{"compound": "Nb2CAs MAX phase", "space_group": "P63/mmc", "method": "vdW-DF-cx", "remark": "the same as without the splitting, since it is a metal in vdW-DF-cx", "highest phonon at Γ with LO-TO splitting [cm⁻¹]": 625}
{"compound": "Cr₂O₃", "space_group": "R3̄c", "method": "HSEsol", "highest phonon at Γ with LO-TO splitting [cm⁻¹]": 769}
{"compound": "NaCl-type YbTe", "method": "RPBE", "remark": "the same as without the splitting, since it is a metal in RPBE", "highest phonon at Γ with LO-TO splitting [cm⁻¹]": 99.8, "measured": "zone-centre LO phonon = 145 cm⁻¹ (IR)"}
{"compound": "Co₂ZnO₄", "space_group": "Fd3̄m", "method": "r2SCAN+rVV10", "highest phonon at Γ with LO-TO splitting [cm⁻¹]": 732}
{"compound": "tetragonal Na3PS4", "space_group": "P-421c", "method": "HSE06", "highest phonon at Γ with LO-TO splitting [cm⁻¹]": 579}
{"compound": "wurtzite BeO", "method": "revPBE+D3", "highest phonon at Γ with LO-TO splitting [cm⁻¹]": 1100, "measured": "zone-centre LO phonon = 1085 cm⁻¹ (wurtzite, single crystal, A1)"}
{"compound": "ErPO₄", "space_group": "I4₁/amd", "method": "HSE06+D3", "highest phonon at Γ with LO-TO splitting [cm⁻¹]": 1225}
{"compound": "rock-salt PbSe", "method": "HSE06", "highest phonon at Γ with LO-TO splitting [cm⁻¹]": 147, "LO phonon at Γ [cm⁻¹]": 147, "measured": "zone-centre LO phonon = 133 cm⁻¹ (NaCl type, 300 K)"}
{"compound": "WZnO₄", "space_group": "P2/c", "method": "LDA", "highest phonon at Γ with LO-TO splitting [cm⁻¹]": 897}
{"compound": "α-Sn", "method": "HSE06+D3", "remark": "the same as without the splitting, since it has no polar mode", "highest phonon at Γ with LO-TO splitting [cm⁻¹]": 204, "measured": "zone-centre LO phonon = 197 cm⁻¹ (α-Sn, diamond structure, degenerate with TO)"}
{"compound": "layered LiCoO2", "space_group": "R-3m", "method": "r2SCAN+U, harmonic", "highest phonon at Γ with LO-TO splitting [cm⁻¹]": 712}
{"compound": "perovskite TaKO₃", "method": "r2SCAN+D3", "highest phonon at Γ with LO-TO splitting [cm⁻¹]": 808}
{"compound": "HfCs₂F₆", "space_group": "P3̄m1", "method": "r2SCAN, harmonic", "highest phonon at Γ with LO-TO splitting [cm⁻¹]": 581}
{"compound": "orthorhombic PdSe2", "space_group": "Pbca", "method": "HSE06", "highest phonon at Γ with LO-TO splitting [cm⁻¹]": 285}
{"compound": "CsCl-type TlBr", "space_group": "Pm3̄m", "method": "HSE06", "highest phonon at Γ with LO-TO splitting [cm⁻¹]": 104, "LO phonon at Γ [cm⁻¹]": 104, "measured": "zone-centre LO phonon = 101 cm⁻¹ (infrared reflectivity oscillator fit)"}
{"compound": "AlV₂C MAX phase", "space_group": "P6₃/mmc", "method": "revPBE+D3", "remark": "the same as without the splitting, since it is a metal in revPBE+D3", "highest phonon at Γ with LO-TO splitting [cm⁻¹]": 734}